First-principles data

| Crystal | Symmetry | Functional | Result |
|---|---|---|---|
| Ni2Cr3CGe3 | P6_3/mcm | PBE | volume per atom 12 Å^3/atom |
| Mo2ReS6 | P3m1 | PBE | density of states within about 0.2 eV of the Fermi energy 0.386 states/eV per atom; spin polarisation of the electronic states near the Fermi level 19.58 %; maximum local spin moment 0.379 μB |